compound  symmetry  system  functional  result
ScZr3Ru4  R-3m  (10-10) surface, 3.9 Å film  r²SCAN  nearest-neighbor distance averaged over all atoms 2.539 angstrom; vertical distance between the film's topmost and bottommost nuclei 3.091 angstrom; shortest interatomic distance d_min 2.406 angstrom
orthorhombic beryllium silicon nitride  -  (100) surface plane, 5.0 Å thin film  HSE  nearest-neighbor distance averaged over all atoms 1.618 angstrom; vertical distance between the film's topmost and bottommost nuclei 3.208 angstrom; shortest interatomic distance d_min 1.568 angstrom
Ag1 Al2 Mn1  P4/mmm  (110) surface plane, 7.9 Å thin film  r²SCAN  nearest-neighbor distance averaged over all atoms 2.693 angstrom; vertical distance between the film's topmost and bottommost nuclei 6.192 angstrom; shortest interatomic distance d_min 2.639 angstrom
Ga1 Ni1 V1  I4mm  (110) surface plane, 3.8 Å thin film  r²SCAN  nearest-neighbor distance averaged over all atoms 2.391 angstrom; vertical distance between the film's topmost and bottommost nuclei 2.301 angstrom; shortest interatomic distance d_min 2.369 angstrom
Pt7 Rh3  -  slab cut parallel to the (100) plane, ≈14-Å-thick layer, film plane {110} in the underlying cubic frame, outermost Pt exchanged for Pd  GGA-PBEsol  nearest-neighbor distance averaged over all atoms 2.672 angstrom; height difference Δz between the highest and lowest atoms 12.19 angstrom; nearest-neighbour distance from a substitution site to the rest of the slab 2.670 angstrom
terbium orthotantalate (TbTaO4)  C2/c  (010) surface plane, 10.9 Å thin film  GGA-PBEsol  nearest-neighbor distance averaged over all atoms 1.935 angstrom; vertical distance between the film's topmost and bottommost nuclei 10.15 angstrom; shortest interatomic distance d_min 1.841 angstrom
Gd1 Pt1 Si1  I4_1md  (110) surface plane, 5.8 Å thin film  GGA-PBEsol  nearest-neighbor distance averaged over all atoms 2.525 angstrom; vertical distance between the film's topmost and bottommost nuclei 4.284 angstrom; shortest interatomic distance d_min 2.333 angstrom
Co1 Cu1 Ru1  P-3m1  (10-10) surface plane, 8.9 Å thin film  GGA-PBEsol  nearest-neighbor distance averaged over all atoms 2.443 angstrom; vertical distance between the film's topmost and bottommost nuclei 7.883 angstrom; shortest interatomic distance d_min 2.302 angstrom